First-principles data

| formula | symmetry | case | functional | least direct gap by G0W0 from r2SCAN [eV] | excess of the least direct gap over the band gap by G0W0 from r2SCAN [eV] | observed |
|---|---|---|---|---|---|---|
| Ag2BaSe2 | P-3m1 | start: r²SCAN | G₀W₀@r²SCAN | 1.71 | 0.00 | - |
| RbB5C | P4mm, no. 99 | - | G₀W₀@r²SCAN | 2.05 | 0.04 | - |
| LiCaAs | Pnma | - | G₀W₀@r²SCAN | 2.35 | 0.00 | - |
| CuAu-ordered Ga0.5Al0.5As | - | - | G₀W₀@r²SCAN | 2.21 | 0.08 | - |
| Cs2TeS2 | Cmc2_1, no. 36 | start: r²SCAN | G₀W₀@r²SCAN | 2.76 | 0.00 | - |
| AgTe | P21/c | start: r²SCAN | G₀W₀@r²SCAN | 1.19 | 0.27 | AgTe (orthorhombic, Pnma): band gap = 0.73 eV |
| spinel MgRh2O4 | Fd-3m | - | G₀W₀@r²SCAN | 2.85 | 0.00 | - |
| SrMg2In2N4 | Cm, no. 8 | start: r²SCAN | G₀W₀@r²SCAN | 1.84 | 0.00 | - |